Simulation summary

The (100) face of sulvanite-type Cu₃VTe₄ [P-43m] (terminated by half a layer of Cu, with 2 Te beneath) was studied in r2SCAN+rVV10, where its depth of empty surface states below the conduction band minimum equals 0.15 eV and its direction-averaged surface stress (tensile positive) equals 0.1 N/m.